First-principles data

Task: estimate the rev-vdW-DF2 result for BaPdInSn2 in I4mm, no. 107.
Answer: ΔEf -0.65 eV per atom

Q: What does HSE give for TiRuAl in Cmcm, no. 63?
A: The ΔEf is -0.69 eV per atom.

Q: What does r2SCAN+SOC give for SnPbGe3Si3 in Pm, no. 6?
A: The ΔEf is 0.16 eV per atom.

Task: estimate the GGA-PBEsol result for BeHgGeSe4 in I-4.
Answer: ΔEf -0.38 eV per atom

Task: estimate the r²SCAN result for Ga2Al4N3As3 in Cm, no. 8 (remark: doubtful: it includes the strain energy of another functional's geometry).
Answer: ΔEf -0.61 eV per atom

Q: What does r²SCAN give for Lu3AlC2F4 in Cm, no. 8?
A: The ΔEf is -2.46 eV per atom.

Task: estimate the HSE result for Rb2CaCl2I2 in I4/mmm, no. 139.
Answer: ΔEf -2.09 eV per atom

Q: What does HSE give for LaAg2Al2 in I4/mmm, no. 139 (remark: doubtful: it includes the strain energy of another functional's geometry)?
A: The ΔEf is -0.39 eV per atom.

Task: estimate the GGA-PBEsol result for Zr2VZn in P4/mmm, no. 123.
Answer: ΔEf -0.06 eV per atom

Task: estimate the GGA-PBEsol result for ordered AgAlS0.5Te0.5Se in C2, no. 5.
Answer: ΔEf -0.54 eV per atom

Q: What does AM05 give for RuAgBi2O6 in R3, no. 146?
A: The ΔEf is -0.91 eV per atom.

Task: estimate the HSE result for K2MgTiTe4 in I-42m.
Answer: ΔEf -1.01 eV per atom

Q: What does MACE-MPA-0 (machine-learned potential) give for Ru3Ni in Pmm2?
A: The ΔEf is 0.09 eV per atom.

Q: What does r²SCAN give for HfCuAl in P4/nmm, no. 129?
A: The ΔEf is -0.29 eV per atom.

Task: estimate the GGA-PBEsol result for MnAlGe in Pnma, no. 62.
Answer: ΔEf -0.22 eV per atom

Task: estimate the PET-OMAD-S+D3(BJ) (machine-learned potential) result for InGeSbS in P3m1, no. 156.
Answer: ΔEf -0.21 eV per atom

Task: estimate the PET-MAD-S 1.6 (machine-learned potential) result for ordered KGe0.5Sn0.5Bi in P3m1, no. 156.
Answer: ΔEf -0.30 eV per atom

Task: estimate the MACE-MPA-0 (machine-learned potential) result for Ca2MgTe3 in Cc, no. 9.
Answer: ΔEf -1.24 eV per atom

Task: estimate the r2SCAN+rVV10 result for Pb5C2Ge3 in Cm, no. 8.
Answer: ΔEf 0.79 eV per atom

Task: estimate the PET-MAD-S 1.6 (machine-learned potential) result for Ag2CuAl4 in P4/mmm, no. 123.
Answer: ΔEf -0.01 eV per atom

Q: What does SCAN+rVV10 give for RhPt3 in Pmmm, no. 47?
A: The ΔEf is -0.04 eV per atom.

Q: What does GGA-PBEsol give for Ti3Cr2 in R-3m, no. 166?
A: The ΔEf is 0.00 eV per atom.

Task: estimate the r²SCAN result for CsRb3K2As2 in P3m1.
Answer: ΔEf -0.44 eV per atom

Task: estimate the HSE result for ordered In0.6Al0.4N in R3m, no. 160.
Answer: ΔEf -0.42 eV per atom